Carbon substituting for aluminum in wurtzite aluminum nitride (defect charge -1, C relaxes away from the ideal site) was studied in DFT-r2SCAN, where its on-site force constant of C along the softest direction equals 16.4 eV/Å², its on-site force constant of C along the intermediate principal axis equals 18.6 eV/Å² and its largest eigenvalue of the on-site force-constant matrix of C equals 22.4 eV/Å². Carbon substituting for magnesium in MgO (magnesium oxide) [Fm-3m] (q = -2, 2S = 2, relaxed to a structure like C_i + adjacent vacancy) was studied in DFT-r2SCAN, where its on-site force constant of C along the softest direction equals 7.6 eV/Å², its on-site force constant of C along the intermediate principal axis equals 9.9 eV/Å² and its largest eigenvalue of the on-site force-constant matrix of C equals 38.5 eV/Å². Within DFT-HSE06, carbon substituting for oxygen in monoclinic hafnium oxide [P21/c] (threefold-coordinated O site, -2 charge state) is found to have an on-site force constant of C along the softest direction of 4.9 eV/Å², an on-site force constant of C along the intermediate principal axis of 22.6 eV/Å² and a largest eigenvalue of the on-site force-constant matrix of C of 41.3 eV/Å². Within DFT-HSE06, C on O's site in wurtzite ZnO [P63mc] (neutral, 2 unpaired electrons) (remark: from a small supercell, whose images affect the defect strongly) is found to have an on-site force constant of C along the softest direction of 6.6 eV/Å², an on-site force constant of C along the intermediate principal axis of 6.8 eV/Å² and a largest eigenvalue of the on-site force-constant matrix of C of 13.7 eV/Å².